| formula | symmetry | system | method | lowest zone-center optical phonon frequency (negative if imaginary) [cm⁻¹] |
|---|---|---|---|---|
| CoNiSi4 | P4/mmm | - | MACE-MPA-0 (machine-learned potential) | 155.9 |
| AlGa2Sb3 | P3m1 | -1% biaxial strain in the (10-10) plane | DFT (PBEsol) | 27.60 |